Task: estimate the PBEsol ΔSCF on r2SCAN+rVV10 geometries result for a Cl atom (in Cl3Hf; bonded to Hf) of the adsorbed product of the step HfCl4 → HfCl3* + Cl* on bare (110) surface of rutile TiO2 (coverage 0.87 per nm²) (remark: not checked against measurements; the product may have lower forms).
Answer: Cl 2p3/2 CLS vs. Hf-bonded Cl in gas-phase HfCl4 -1.83 eV

Task: estimate the optB88-vdW//rev-vdW-DF2 result for the Si-terminated ZrSi2(021) surface with an adsorbed OH layer (lattice constants c < a < b) (0.92 nm² cell) (remark: not checked against measurements; the surface itself rearranges).
Answer: mean reaction energy per adsorbate for forming the adlayer from H2O(g) and H2(g), at 8.7 nm⁻² -1.26 eV

Q: What does r2SCAN with semicore states give for an O atom (bonded to 1 In, 1 Ga and 2 Zn at 1.85 to 2.42 Å) in low-density non-crystalline InGaZnO4 (mass density 4.75 g/cm³) (defect-free, quenched sample 6) (remark: such values missed their lab check; a learned potential made the glass)?
A: The ¹⁷O C_Q is 2.60 MHz.

Task: estimate the transition-state theory on optB88-vdW//r2SCAN+rVV10 result for the reaction N-H* + MoCl5 → N-MoCl4* + HCl at a full inhibitor layer of benzoic acid (bound by PhCOOH + NH2* → C7H5O2* + NH3; 4.3 per nm²) on a-Si3N4 with 4.3 NH2/nm² and 4.3 NH/nm² (1.16 nm² cell, gas at 10 Pa) (remark: not checked against measurements; a higher saddle may lie on the way; an unconfirmed saddle; its edge-sharing tetrahedra may be unusually reactive; one patch of a glass that a learned potential made; the by-product is still bonded; the slab has a lower form; with estimated vibrations).
Answer: decadic logarithm of the reverse reaction rate constant, k in s⁻¹, at 400 °C 10.0